Relaxed structures from a DFT study of the ligand transfer Cl* + H(Me2amd) → Me2amd* + HCl (Me2amd = N,N'-dimethylacetamidinate), which hands Me2amd to a top Hf atom (originally bonded to 4 O and 3 Cl) on chlorinated monoclinic HfO2(-111), with 9.2 Cl per nm²

They can include metastable forms and reference structures, such as a clean host or a free molecule. Learned potentials proposed many of the starting structures, and made any amorphous part.

A slab (C4Cl24H10Hf36N2O60), relaxed in r2SCAN+rVV10 with the first 42 atoms held:
136
Lattice="11.8704 0 0 -4.9449 11.0328 0 0 0 30" pbc="T T F"
Cl 4.511 2.11 6
Cl -1.092 5.788 6.001
Cl 5.171 9.465 6
Cl -0.351 2.509 6.469
Cl 5.913 6.187 6.468
Cl 0.31 9.863 6.469
Cl 7.944 3.608 6.684
Cl 2.34 7.286 6.684
Cl -3.265 10.963 6.684
Cl 7.888 0.628 6.99
Cl 2.283 4.305 6.99
Cl -3.322 7.982 6.99
O 10.39 0.469 8.192
Hf 9.594 2.335 8.177
O 4.785 4.146 8.191
Hf 3.989 6.012 8.177
O -0.821 7.824 8.192
Hf -1.616 9.69 8.177
Hf 3.752 2.41 8.281
Hf -1.853 6.087 8.281
Hf 4.413 9.765 8.281
O 4.139 0.48 8.472
O -1.466 4.158 8.473
O 4.799 7.835 8.473
Hf 6.124 0.074 8.667
Hf 0.519 3.752 8.666
Hf 6.784 7.429 8.666
O 1.78 2.051 8.759
O 8.045 5.729 8.76
O 2.44 9.406 8.759
Hf 0.452 0.42 8.874
Hf 6.717 4.098 8.874
Hf 1.112 7.775 8.874
O 5.896 2.092 9.122
O 0.29 5.77 9.121
O 6.556 9.447 9.121
O -0.585 2.196 9.509
O 5.681 5.873 9.509
O 0.076 9.551 9.509
O 8.383 2.891 9.671
O 2.777 6.569 9.671
O -2.828 10.246 9.671
O 3.76 2.921 10.388
O -1.846 6.599 10.389
O 4.421 10.277 10.389
O 6.624 0.19 10.747
O 1.019 3.868 10.747
O 7.284 7.547 10.747
O 0.229 0.289 10.986
O 6.494 3.966 10.985
O 0.89 7.644 10.986
Hf 5.439 2.032 11.282
Hf -0.167 5.711 11.283
Hf 6.099 9.387 11.284
O 4.851 7.765 11.448
O 4.192 0.409 11.452
O -1.413 4.087 11.451
Hf -0.273 2.315 11.622
Hf 5.992 5.993 11.622
Hf 0.387 9.67 11.623
Hf 8.527 3.478 11.667
Hf 2.923 7.155 11.667
Hf -2.683 10.831 11.668
O 9.673 1.691 11.828
O 4.067 5.369 11.829
O -1.538 9.046 11.829
Hf 8.43 0.062 11.981
Hf 2.823 3.74 11.98
Hf -2.782 7.417 11.982
O 1.755 1.819 12.296
O 8.019 5.498 12.293
O 2.415 9.175 12.295
O 7.24 1.907 12.515
O 1.633 5.587 12.516
O -3.973 9.263 12.519
O 4.497 2.843 12.882
O -1.108 6.521 12.883
O 5.156 10.197 12.886
O -0.119 2.907 13.641
O 6.14 6.588 13.639
O 0.537 10.258 13.643
O 8.846 3.587 13.75
O 3.242 7.265 13.752
O -2.368 10.939 13.753
O 7.975 -0.001 14.145
O 2.373 3.679 14.144
O -3.236 7.357 14.147
Hf 1.548 1.677 14.411
Hf 7.81 5.357 14.413
Hf 2.21 9.032 14.412
O 0.207 0.059 14.508
O 6.474 3.73 14.497
O 0.869 7.413 14.509
Hf 7.733 2.021 14.57
Hf 2.13 5.701 14.571
Hf -3.483 9.377 14.577
O 9.719 1.623 14.8
O 4.114 5.3 14.811
O -1.497 8.977 14.812
Hf 4.503 3.369 14.984
Hf -1.103 7.047 14.99
Hf 5.16 10.723 14.993
O 3.466 1.628 15.109
Hf -1.354 3.445 15.13
O -2.142 5.309 15.116
Hf 4.918 7.12 15.144
O 4.123 8.984 15.127
Hf -0.694 10.797 15.136
Cl 5.984 1.471 16.265
Cl 0.381 5.137 16.262
Cl 6.644 8.828 16.283
Cl 0.308 2.163 16.606
Cl 6.581 5.843 16.585
Cl 0.979 9.527 16.607
Cl 8.586 3.266 16.806
Cl 2.979 6.928 16.811
Cl -2.616 10.616 16.815
Cl 9.362 0.025 17.278
Cl 3.775 3.656 17.283
Cl -1.787 7.347 17.294
H 4.792 8.703 18.757
H 8.14 5.894 18.862
H 3.433 5.591 19.599
N 5.821 7.088 19.591
C 4.787 8.092 19.664
H 8.564 4.446 19.793
N 6.552 4.938 19.842
C 7.941 5.34 19.778
H 3.767 7.714 19.805
C 5.549 5.874 19.895
H 6.354 4.055 20.278
C 4.207 5.33 20.321
H 4.226 4.244 20.404
H 5.001 8.78 20.489
H 8.212 5.994 20.614
H 3.918 5.749 21.287

A slab (C4Cl23H9Hf36N2O60), relaxed in r2SCAN+rVV10 with the first 42 atoms held:
134
Lattice="11.8704 0 0 -4.9449 11.0328 0 0 0 30" pbc="T T F"
Cl 4.511 2.11 6
Cl -1.092 5.788 6.001
Cl 5.171 9.465 6
Cl -0.351 2.509 6.469
Cl 5.913 6.187 6.468
Cl 0.31 9.863 6.469
Cl 7.944 3.608 6.684
Cl 2.34 7.286 6.684
Cl -3.265 10.963 6.684
Cl 7.888 0.628 6.99
Cl 2.283 4.305 6.99
Cl -3.322 7.982 6.99
O 10.39 0.469 8.192
Hf 9.594 2.335 8.177
O 4.785 4.146 8.191
Hf 3.989 6.012 8.177
O -0.821 7.824 8.192
Hf -1.616 9.69 8.177
Hf 3.752 2.41 8.281
Hf -1.853 6.087 8.281
Hf 4.413 9.765 8.281
O 4.139 0.48 8.472
O -1.466 4.158 8.473
O 4.799 7.835 8.473
Hf 6.124 0.074 8.667
Hf 0.519 3.752 8.666
Hf 6.784 7.429 8.666
O 1.78 2.051 8.759
O 8.045 5.729 8.76
O 2.44 9.406 8.759
Hf 0.452 0.42 8.874
Hf 6.717 4.098 8.874
Hf 1.112 7.775 8.874
O 5.896 2.092 9.122
O 0.29 5.77 9.121
O 6.556 9.447 9.121
O -0.585 2.196 9.509
O 5.681 5.873 9.509
O 0.076 9.551 9.509
O 8.383 2.891 9.671
O 2.777 6.569 9.671
O -2.828 10.246 9.671
O 3.768 2.916 10.391
O -1.844 6.615 10.36
O 4.416 10.269 10.395
O 1.015 3.859 10.737
O 6.632 0.187 10.752
O 7.275 7.557 10.752
O 0.228 0.294 10.979
O 6.489 3.959 10.996
O 0.894 7.655 10.985
Hf 5.446 2.031 11.294
Hf -0.173 5.709 11.259
Hf 6.102 9.392 11.278
O 4.199 0.411 11.444
O -1.42 4.084 11.441
O 4.863 7.764 11.471
Hf -0.28 2.313 11.614
Hf 0.4 9.668 11.639
Hf -2.673 10.847 11.65
Hf 8.526 3.469 11.659
Hf 5.98 6.002 11.666
Hf 2.927 7.171 11.679
O 9.665 1.685 11.819
O -1.533 9.061 11.838
O 4.065 5.364 11.853
Hf -2.78 7.431 11.947
Hf 8.426 0.045 11.995
Hf 2.828 3.734 11.968
O 1.755 1.827 12.278
O 8.023 5.509 12.25
O 2.426 9.173 12.323
O 7.237 1.889 12.542
O 1.621 5.581 12.464
O -3.963 9.293 12.499
O -1.134 6.508 12.837
O 4.507 2.835 12.907
O 5.164 10.201 12.886
O -0.121 2.896 13.638
O 0.549 10.293 13.644
O 8.839 3.561 13.745
O 6.09 6.483 13.747
O 3.238 7.235 13.749
O -2.349 10.998 13.749
O 2.379 3.696 14.117
O -3.22 7.381 14.098
O 3.043 10.992 14.187
Hf 1.544 1.704 14.391
Hf 7.834 5.358 14.359
O 0.79 7.451 14.352
O 0.216 0.076 14.487
Hf 2.072 5.731 14.488
Hf 2.233 8.991 14.468
Hf -3.472 9.403 14.537
Hf 7.742 2.003 14.577
O 6.48 3.75 14.573
O 9.72 1.591 14.801
O -1.505 9.011 14.805
Hf -1.122 7.069 14.931
Hf 4.506 3.405 15.028
O 4.019 5.303 14.99
Hf 5.17 10.683 14.976
Hf -1.359 3.429 15.131
O -2.096 5.297 15.058
O 4.2 8.904 15.133
Hf -0.696 10.842 15.108
O 3.425 1.697 15.231
Hf 4.934 7.011 15.418
Cl 0.398 5.069 16.201
Cl 5.987 1.505 16.271
Cl 6.709 8.896 16.282
Cl 0.317 2.123 16.614
Cl 7.222 5.995 16.584
Cl 2.505 7.222 16.579
Cl 0.87 9.629 16.615
Cl -2.59 10.59 16.834
Cl 8.683 3.179 16.863
N 4.232 3.848 17.233
Cl -1.59 7.333 17.301
Cl 4.389 10.96 17.293
H 3.239 2.005 17.392
N 4.745 6.142 17.492
H 4.714 8.202 17.91
C 3.733 2.718 18.038
C 4.532 4.939 17.987
C 4.91 7.256 18.425
H 4.527 2.184 18.571
H 2.991 3.045 18.768
H 5.927 7.31 18.828
H 4.194 7.221 19.248
C 4.642 4.776 19.486
H 4.942 3.769 19.754
H 5.38 5.464 19.89
H 3.688 4.98 19.98
